DFT results

Formula; Symmetry; Case; Functional; Remark; top zone-centre optical mode [cm^-1]; measured
Al1 Ga1 Pt2; I4/mmm, #139; -; PET-OMat-S (machine-learned potential); without LO-TO splitting; 241; -
Au1 Sb1 Sr1; P-6m2, #187; -; HSE06; without LO-TO splitting; 154; -
bcc SF6; -; at 2 gigapascals; rVV10; without LO-TO splitting; 807; -
O4 Sc1 W1; Cmmm, #65; -; PET-OMat-S (machine-learned potential); "doubtful: it relaxed to a cell whose proportions differ from the given one's by over 8%; without LO-TO splitting"; 785; -
Ga1 S1; Fmm2, #42; -; SevenNet-l3i5+D3(BJ) (machine-learned potential); without LO-TO splitting; 332; Ga1 S1 (β, P63/mmc): highest zone-centre phonon = 360.7 cm⁻¹ (293 K, A1g, Raman-active modes, Raman scattering)
Al1 In1 P2; I-42d, #122; -; GFN1-xTB (tight binding); without LO-TO splitting; 406; -
As5 B4 Ga1; Cm, #8; -; PBEsol; without LO-TO splitting; 662; -
Ir1 Pt1 Rh1 Ti1; Pmmm, #47; -; HSE06; without LO-TO splitting; 237; -
Al1 Ga3 In2 P6; P3m1, #156; -; PBEsol; without LO-TO splitting; 445; -
La1 O1 Se1; I4/mmm, #139; -; PET-OMAD-S+D3(BJ) (machine-learned potential); without LO-TO splitting; 408; -
Mg1 O3 Sn1; P2_1/m, #11; +3% (001) biaxial strain; MACE-MPA-0+D3(BJ) (machine-learned potential); without LO-TO splitting; 685; -
Bi1 Co4 Ga2 Nb4 Sb1; I-4, #82; -; HSE06; without LO-TO splitting; 297; -
Cd1 Mg2 Te6 Zn3; P3m1, #156; +2.4% (0001) biaxial strain, out-of-plane dimension fixed; r2SCAN; without LO-TO splitting; 273; -
Ti2Pt3Ga; P4/mmm; -; MACE-MPA-0 (machine-learned potential); without LO-TO splitting; 228; -
KNaYScSe4; P2/m; -; PET-OMAD-S (machine-learned potential); without LO-TO splitting; 245; -
Hg4 S1 Se2 Te1; R3m, #160; keeping the Cd4SSe2Te lattice; r2SCAN; without LO-TO splitting; 253; -
Mn2 P1; I4/mcm, #140; -; r2SCAN; without LO-TO splitting; 501; -
Mg2CdZn2Se5; Imm2; -; PBEsol; without LO-TO splitting; 333; -
L12 TiPd3; Pm-3m; +1.5% biaxial strain in the (111) plane; HSE06; without LO-TO splitting; 216; -
Ag2B2TeS2Se; C2; -; r2SCAN; without LO-TO splitting; 667; -
In7P5As2; R3m; -; PET-OMat-S (machine-learned potential); without LO-TO splitting; 311; -
Ca3 Li2 Sr1; P4mm, #99; -; PET-MAD-S 1.6 (machine-learned potential); without LO-TO splitting; 255; -
Br1 C2 N1 O1; P-1, #2; at 1.5 gigapascals; rVV10; without LO-TO splitting; 2212; -
Au1 Br1 C1 O1; Pmn2_1, #31; keeping the CuCOBr lattice; r2SCAN+D3(BJ); without LO-TO splitting; 2130; -